Simulation summary

| Formula | Case | Theory | Remark | Result |
|---|---|---|---|---|
| F/Si(110) at a coverage of one F on every top-layer Si atom | etch step (*Si)(*SiF)SiF2 + HF(g) → (*SiF)SiF3 + *SiH (HF breaking the Si-Si back bond; once the site has reacted with 1 F2), simulation box with 1.25 nm² in-plane area | HSE06-D3(BJ)//r2SCAN+rVV10 | not checked against measurements | adsorption energy before reaction (negative if bound) -0.22 eV; reaction energy (from the separated reactants to the product) -1.84 eV |
| OH-terminated α-cristobalite SiO2(101), 4.9 single SiOH/nm² | reaction O-HfCl3* + H2Se → O-HfCl2(SeH)* + HCl (co-reactant's ligand exchange; following O-H* + HfCl4 → O-HfCl3* + HCl; the grafted Hf is bonded to one O and one OH of the surface), slab model with a 1.63 nm² lateral cell | ωB97M-V//r2SCAN+rVV10 | not checked against measurements | adsorption energy before reaction (negative if bound) -0.49 eV; reaction energy (from the separated reactants to the separated products) 0.62 eV; reaction energy (from the separated reactants to the separated products, at the best site found) 0.55 eV; reaction energy (from the separated reactants to the adsorbed products, before desorption) 0.34 eV; desorption energy of the gaseous product 0.27 eV |